## Nb2MoO7 in P21/c
HSE06+D3 results
V/N: 11.4 Å^3/atom